Simulation summary

With rev-vdW-DF2, we obtain for the band of the rock of CH3 bonded to Hf (the lower in wavenumber of 2 such; one mode per cell) at the reacting site after the step O-H* + Hf(MeCp)2Me(OMe) → O-Hf(MeCp)2Me* + MeOH on α-cristobalite SiO2(101) surface with 4.9 single silanol groups per nm² (cell area 1.6 nm²) (remark: not checked against measurements; the product may have lower forms) a per-cell infrared absorption intensity for light polarized normal to the surface of 2.8 km/mol.